DFT results

FePdNi (space group I4mm, #107)
functional: GGA-PBEsol
vL (polycrystal): 5.660 km s⁻¹
vt (polycrystal): 2.939 km s⁻¹
elastic-constant Debye temperature TD: 425.2 K

Mg₂Zn₃S₄O (space group C2, #5)
functional: GGA-PBEsol
vL (polycrystal): 5.731 km s⁻¹
vt (polycrystal): 2.828 km s⁻¹
elastic-constant Debye temperature TD: 358.6 K

Cs₂PdH₆ (space group Fm-3m, #225)
functional: PET-MAD-S 1.6 (machine-learned potential)
vL (polycrystal): 2.168 km s⁻¹
vt (polycrystal): 1.016 km s⁻¹
elastic-constant Debye temperature TD: 125.3 K

FeMn2CoNi8 (space group P-31m)
functional: GGA-PBEsol
vL (polycrystal): 5.897 km s⁻¹
vt (polycrystal): 3.259 km s⁻¹
elastic-constant Debye temperature TD: 491.8 K

In2Al2PSb2As (space group Cmm2)
functional: GGA-PBEsol
vL (polycrystal): 4.481 km s⁻¹
vt (polycrystal): 2.449 km s⁻¹
elastic-constant Debye temperature TD: 268.7 K

MgZnSi2Sb2As2 (space group C2)
functional: GGA-PBEsol
vL (polycrystal): 4.631 km s⁻¹
vt (polycrystal): 2.517 km s⁻¹
elastic-constant Debye temperature TD: 285.1 K

V₄AlSe₈ (space group F-43m, #216)
functional: PET-OMat-S (machine-learned potential)
vL (polycrystal): 4.260 km s⁻¹
vt (polycrystal): 2.483 km s⁻¹
elastic-constant Debye temperature TD: 299.4 K

CuZnAs (space group F-43m)
functional: PET-OMAD-S (machine-learned potential)
vL (polycrystal): 3.987 km s⁻¹
vt (polycrystal): 1.393 km s⁻¹
elastic-constant Debye temperature TD: 187.8 K